First-principles data

an extra In atom in amorphous SiOₓ with x = 1.75, Fermi level at mid-gap
functional: r²SCAN+rVV10 on r²SCAN geometries
remark: not checked against measurements; the glass is a bond-switching model
minimum-energy charge state q: 1 e